Li adatom on free-standing monolayer 2H-MoTe2 / HSE06 (remark: such sites, shapes and spins missed their lab check) / Bader charge of the Li atom (charge 0) 0.89 e / distance from the Li atom to its nearest neighbour, Te (charge -1) 2.63 Å / height of the Li atom above the sheet's outer atomic plane (charge -1) 1.59 Å / Bader charge of the Li atom (charge -1) 0.88 e
LiF(100), top Li atom (originally bonded to 5 F) carrying 1 PMe3, 1.18 nm² cell / r2SCAN+rVV10 / Bader charge of the Li atom 0.91 e / total Bader charge of the ligands 0.02 e / outward displacement of the Li atom 0.16 Å / length of the Li atom's shortest bond to the surface 1.99 Å / number of the Li atom's remaining bonds to the surface 5
low quartz (SiO2), Li in an interstitial position (Li_i) / r2SCAN / Bader charge of the Li atom (defect charge +1) 0.90 e
β-Ga2O3 (space group #12), Li in an interstitial position (Li_i) / r2SCAN / Bader charge of the Li atom (defect charge +1) 0.87 e
β-Si3N4, Li in an interstitial position (Li_i) / r2SCAN / Bader charge of the Li atom (defect charge +1) 0.91 e
polar orthorhombic HfO2 (space group #29), Li in an interstitial position (Li_i) / r2SCAN (remark: this charge state isn't settled) / Bader charge of the Li atom (defect charge -1) 0.86 e